Calculated properties

[r2SCAN meta-GGA] Ta2Si in Fddd, (013) surface: work function Φ = 4.39 eV
[r2SCAN meta-GGA] Nb₂W₃Mo₄ in I4/mmm, no. 139, (118) surface: work function Φ = 3.91 eV
[r2SCAN meta-GGA] La₃Rh₄Ge₄ in Immm, no. 71, (114) surface: work function Φ = 3.80 eV
[DFT (PBEsol)] Ti₅Si₄ in P4₁2₁2, no. 92, (100) surface: work function Φ = 4.24 eV
[r2SCAN meta-GGA] FeCo4Ni7 in P-1, (001) surface: work function Φ = 4.97 eV
[r2SCAN meta-GGA] BaAuGa in P6₃/mmc, no. 194, (10-12) surface: work function Φ = 2.88 eV
[r2SCAN+rVV10] BiIn₂Te₃ in Immm, no. 71, (105) surface: work function Φ = 4.36 eV
[r2SCAN meta-GGA] La₂Al₂Sn in P4/mbm, no. 127, (210) surface: work function Φ = 3.62 eV
[r2SCAN meta-GGA] Y₃Sb in P4₂/n, no. 86, (100) surface: work function Φ = 2.93 eV
[r2SCAN meta-GGA] Tm2Ni2In in Cmmm, (041) surface, no spin: work function Φ = 3.68 eV
[r2SCAN meta-GGA] Ag5Au4Zn2 in P2/m, (100) surface: work function Φ = 4.45 eV
[r2SCAN meta-GGA] TiW₂Re in Immm, no. 71, (114) surface: work function Φ = 4.33 eV